Calculated properties

ordered MgSe0.5S0.5 in P-4m2 (temperature: 300) was studied in HSE06 hybrid DFT, where its lattice thermal conductivity in its best direction at 300 K by the Boltzmann equation in HSE06 equals 21.34 W/(m K), its mean lattice thermal conductivity with one isotope of each element at 300 K by the Boltzmann equation in HSE06 equals 21.10 W/(m K), its share of the heat-carrying phonons' scattering that is by four-phonon collisions at 300 K by the Boltzmann equation in HSE06 equals 10.3 %, its free path beyond which half of the heat is carried at 300 K by the Boltzmann equation in HSE06 equals 100.8 nm, its lattice thermal conductivity along a at 300 K by the Boltzmann equation in HSE06 equals 21.34 W/(m K) and its lattice thermal conductivity along b at 300 K by the Boltzmann equation in HSE06 equals 21.34 W/(m K).
Within HSE06 hybrid DFT, Sm3CuGeS7 in P6_3 is found to have a formation energy of -1.66 eV/atom.
MgIn in P4/mmm was studied in r2SCAN, from the optical spectrum, where its plasma energy of the free electrons equals 9.61 eV.
Within r2SCAN+rVV10, Li3LuAt6 in C2/m is found to have a volume of 35.1 Å³/atom.
Within HSE06 hybrid DFT, Cs3In2BiAs2 in Cmce is found to have a calculated least direct gap of 0.81 eV and a calculated band gap with spin-orbit coupling of 0.57 eV.
Within harmonic phonons in HSE06 (with PBEsol+U's Born charges), Cu2ScO4 in C2/c is found to have a mean phonon frequency by HSE06 of 379 cm⁻¹, a zero-point energy by HSE06 of 70.5 meV per atom, a lowest phonon among the waves that double the cell (negative if imaginary) by HSE06 of 90 cm⁻¹, a top of the phonon spectrum by HSE06 of 725 cm⁻¹, a root-mean-square displacement of Cu along one axis at 0 K by HSE06 of 0.0364 Å and a mean force constant of Cu by HSE06 of 359 N/m.
Within r2SCAN+rVV10, Mg3Al2C2S2 in P-3m1 is found to have a density of 2.86 g/cm³, an energy above competing phases of 54 meV/atom and a cohesive energy of 4.65 eV/atom.
HfNb4Mo(113) surface in Pmma was studied in r2SCAN meta-GGA, where its surface energy equals 2.23 J/m2.
Within r2SCAN+rVV10, Be3H2F4 in C2 is found to have a volume of 9.5 Å³/atom.
Ca4Al3CrSiBO14 in P1 was studied in r2SCAN+U, where its calculated least direct gap equals 2.30 eV.
TiNbBi2 in P4mm was studied in r2SCAN+D4, where its bulk modulus equals 46 GPa.
Within HSE06 hybrid DFT, CuBe2BS4 in I-4 is found to have a volume of 14.3 Å³/atom.